Computed values

Q: What does LAK ΔSCF on r²SCAN geometries give for an O atom (neighbours Ga at 1.83 Å (which has 5 O), In at 2.11 Å (5 O), In at 2.20 Å (6 O)) in amorphous InGaZnO4 generated with a cooling rate of 3 K/ps (defect-free, melt-quenched sample 1) (remark: not checked against measurements; a learned potential made the glass)?
A: The O 1s core-level binding energy shift relative to the O average in the defect-free film is -0.82 eV.